Simulation summary

r²SCAN gives Er_Be in α-beryllium oxide (remark: may be far off, from a poor partition) a net atomic charge of Er from Bader analysis, defect charge state +1 of 2.07 e, a net atomic charge of Er from Bader analysis, defect charge state 0 of 1.57 e, a net atomic charge of Er from Bader analysis, defect charge state -1 of 1.72 e, a net atomic charge of Er from Bader analysis, defect charge state -2 of 1.29 e and a net atomic charge of Er from Bader analysis, defect charge state -3 of 1.39 e.

r²SCAN+rVV10 predicts that Er_Mo in 2H-molybdenum diselenide (remark: this charge state isn't settled) has a net atomic charge of Er from Bader analysis, defect charge state 0 of 1.63 e and a net atomic charge of Er from Bader analysis, defect charge state -1 of 1.61 e.